## α-cristobalite SiO2(101) surface with 4.9 single silanol groups per nm², C atom (in CF2O; bonded to 2 F and O, and to O of the surface) of reacted COF2 (turned into CHF2O2 (with OH from the slab, on Si)), adsorbed at a surface density of 0.61 × 10¹⁴ per cm²
HSE06 ΔSCF on r2SCAN+rVV10 geometries results
remark: its lab check passed, but had no case like this; other products may be lower
core-level C 1s binding energy (from the vacuum level of the adsorbate-free surface, calibrated to one measured line): 298.82 eV

## bare Si(100), with buckled dimers (p(2×2)), C atom (in C2H6N; bonded to 3 H and N; 2.1 Å above the adsorbate-free surface's top heavy atom) of reacted Sn(NMe2)4 (split into C6H18N3Sn (on Si) and C2H6N (on Si)), coverage 0.85 per nm²
HSE06 ΔSCF on r2SCAN+rVV10 geometries results
remark: its lab check passed, but had no case like this; other products may be lower
core-level C 1s binding energy (from the vacuum level of the adsorbate-free surface, calibrated to one measured line): 291.01 eV

## O-precovered Ru(0001) (0.25 ML, hcp sites, 2×2), C atom (bonded to 3 H and Si; one of 3 alike) of intact adsorbed SiMe3F, adsorbed at a surface density of 0.99 × 10¹⁴ per cm²
PBEsol ΔSCF on r2SCAN+rVV10 geometries results
remark: its lab check passed, but had no case like this; the hole is probably overscreened in this small cell
core-level C 1s binding energy (from the Fermi level, calibrated to one measured line): 284.30 eV

## Al2O3 (amorphous, 7.2 surface OH per nm²), C atom (bonded to 2 H, C and Ru) of intact adsorbed RuCpEt(CO)2, adsorbed at a surface density of 0.90 × 10¹⁴ per cm²
PBEsol ΔSCF on r2SCAN+rVV10 geometries results
remark: its lab check passed, but had no case like this; one small patch, and a learned potential made the glass; the surface is metastable, as it has a lower form
core-level C 1s binding energy (from the vacuum level of the adsorbate-free surface, calibrated to one measured line): 289.37 eV

## Mo(110), with half a layer of O in threefold hollows (2×1), C atom (bonded to 3 H and N; one of 3 alike) of intact adsorbed NMe3, coverage 0.89 per nm²
RPBE ΔSCF on r2SCAN+rVV10 geometries results
remark: its lab check passed, but had no case like this
core-level C 1s binding energy (from the Fermi level, calibrated to one measured line): 285.52 eV

## clean m-HfO2(001), C atom (bonded to 3 H and C) of intact adsorbed EtOH, adsorbed at a surface density of 0.95 × 10¹⁴ per cm²
PBEsol ΔSCF on r2SCAN+rVV10 geometries results
remark: its lab check passed, but had no case like this; the surface is metastable, as it has a lower form; at best metastable, as a reacted form is lower
core-level C 1s binding energy (from the vacuum level of the adsorbate-free surface, calibrated to one measured line): 290.94 eV